## clean AlN(10-10) slab, C atom (bonded to O and W; C-O 1.21 Å, C-W 1.95 Å; one of 2 alike) of intact adsorbed W(CO)6, coverage 1.08 per nm²
r2SCAN on r2SCAN+rVV10 geometries results
remark: at best metastable, as a reacted form is lower; a bond of the surface opens
ground-state QTAIM charge of C: 0.62 e
spread of initial-state C 1s binding-energy shifts over like sites (maximum minus minimum): 0.05 eV

## hydroxylated α-Al2O3(0001), with 15.3 bridging OH per nm², C atom (bonded to 2 H, O and C; C-O 1.40 Å, C-C 1.52 Å) of intact adsorbed Ti(OEt)4, coverage 0.73 per nm²
r2SCAN on r2SCAN+rVV10 geometries results
ground-state QTAIM charge of C: 0.56 e
final-state Bader charge of C, including the core-hole charge: -0.53 e
adsorbate Bader electron gain in the core-hole state (overstates charge transfer): 0.12

## OH-terminated m-HfO2(-111) (terminal OH: 2.3 nm⁻², bridging OH: 2.3 nm⁻²), C atom (bonded to 3 H and Si; one of 3 alike) of intact adsorbed SiMe3F, coverage 0.76 per nm²
r2SCAN on r2SCAN+rVV10 geometries results
remark: at best metastable, as a reacted form is lower
ground-state QTAIM charge of C: -0.81 e
final-state Bader charge of C, including the core-hole charge: -1.41 e
adsorbate Bader electron gain in the core-hole state (overstates charge transfer): 0.06
spread of initial-state C 1s binding-energy shifts over like sites (maximum minus minimum): 0.20 eV

## Ru(0001), with a full layer of H in fcc hollows, C atom (in C12H33HfN4, which has no bond to the surface; bonded to 3 H and N; C-N 1.45 Å; one of 3 alike) of reacted Hf(NEtMe)4 (turned into C12H33HfN4 (with H from the slab, with no bond to the surface)), coverage 0.63 per nm²
r2SCAN on r2SCAN+rVV10 geometries results
remark: other products may be lower
ground-state QTAIM charge of C: 0.40 e
spread of initial-state C 1s binding-energy shifts over like sites (maximum minus minimum): 0.30 eV

## distorted, bare (100) slab of cubic TaN, C atom (bonded to N and 3 C; one of 2 alike) of intact adsorbed SiH2(NHtBu)2, coverage 0.65 per nm²
r2SCAN on r2SCAN+rVV10 geometries results
remark: the thin slab distorts; the surface is metastable, as it has a lower form; the hole is probably overscreened in this small cell
final-state Bader charge of C, including the core-hole charge: -0.70 e
adsorbate Bader electron gain in the core-hole state (overstates charge transfer): 0.43

## clean Cu2O(111) slab, C atom (bonded to 3 H and Si; one of 3 alike) of intact adsorbed SiMe3Cl, coverage 0.81 per nm²
r2SCAN on r2SCAN+rVV10 geometries results
remark: another termination may be more stable; the surface is metastable, as it has a lower form; includes a rearrangement of the slab; at best metastable, as a reacted form is lower
ground-state QTAIM charge of C: -0.81 e
final-state Bader charge of C, including the core-hole charge: -1.45 e
adsorbate Bader electron gain in the core-hole state (overstates charge transfer): 0.12
spread of initial-state C 1s binding-energy shifts over like sites (maximum minus minimum): 0.31 eV

## hydroxylated (111)-oriented slab of bixbyite In2O3 with 3.4 bridged OH groups per nm², C atom (in CHO2; bonded to H and 2 O) of reacted HCOOH (split into CHO2 (on In) and H (on O)), coverage 0.56 per nm²
r2SCAN on r2SCAN+rVV10 geometries results
remark: other products may be lower
ground-state QTAIM charge of C: 1.68 e

## additional C atom in a-Ta50N32O18, in one cell, at the most stable site, with nearby atoms Ta 2.18, Ta 2.19, Ta 2.21, Ta 2.27, Ta 2.27, Ta 2.35 Å away
r²SCAN results
remark: a most stable site has a host atom moved to another place, and a lower one may have been missed; a learned potential made the glass
C net atomic charge (Bader partitioning): -1.85 e
approximate partial volume of C: -0.2 Å^3
max. host atom displacement (N moves most): 3.05 angstrom

## β-phase Ga2O3 (010) facet with a hydroxyl layer of 5.8 terminally bound and 5.8 bridge-bonded OH per nm², C atom (in C4H13N2OSn; bonded to 3 H and N; one of 4 alike) of the adsorbed product of the step O-Sn(NMe2)3* + H2O → O-Sn(NMe2)2(OH)* + HNMe2 (earlier: Sn(NMe2)4 binds at O-H and loses NMe2 as HNMe2), coverage 0.73 per nm²
r2SCAN on r2SCAN+rVV10 geometries results
remark: the product may have lower forms
ground-state QTAIM charge of C: 0.37 e
final-state Bader charge of C, including the core-hole charge: -0.74 e
adsorbate Bader electron gain in the core-hole state (overstates charge transfer): 0.17
spread of initial-state C 1s binding-energy shifts over like sites (maximum minus minimum): 0.14 eV

## bare GaN(10-10), C atom (bonded to H, 2 C and Ru; C-C 1.42 to 1.52 Å, C-Ru 2.23 Å; one of 2 alike) of intact adsorbed RuCp2, coverage 1.01 per nm²
r2SCAN on r2SCAN+rVV10 geometries results
remark: partly dissociated, with a bond stretched by over 18%
ground-state QTAIM charge of C: -0.18 e
final-state Bader charge of C, including the core-hole charge: -1.17 e
adsorbate Bader electron gain in the core-hole state (overstates charge transfer): 0.32

## 4H-SiC [P63mc], Pt on Si's site, 4H polytype, charge +2, on the Si site with 4 C at 1.89 to 1.90 Å, atom: C with 3 Si at 1.91 to 1.92 Å and 1 Pt at 2.00 Å, 2.0 Å from the defect
r²SCAN results
C Bader charge q (ground state): -1.93 e
C Bader charge variation ΔQ with respect to the perfect lattice: 0.80 e

## bare Ta(110), C atom (in C5H12AlO; bonded to 3 H and C, and to Ta of the surface) of reacted AlMe2(OiPr) (split into C5H12AlO (on Ta) and H (on Ta)), coverage 0.81 per nm²
r2SCAN on r2SCAN+rVV10 geometries results
remark: other products may be lower
ground-state QTAIM charge of C: -0.14 e
final-state Bader charge of C, including the core-hole charge: -1.17 e
adsorbate Bader electron gain in the core-hole state (overstates charge transfer): 0.55